According to HISS, N-decorated O vacancy near the interface of amorphous HfO₂ on amorphous InGa₃Zn₂O₈ (a-InGa₃Zn₂O₈ side of interface 1, d = 2.5 Å) (remark: one site in one model; shallow levels aren't counted; includes a wider rearrangement of the stack; its depth differs with its charge) has a most stable defect charge state with the Fermi energy at the amorphous InGa₃Zn₂O₈ valence-band edge of 4 e and a q at E_F = E_CBM of amorphous InGa₃Zn₂O₈ of -1 e.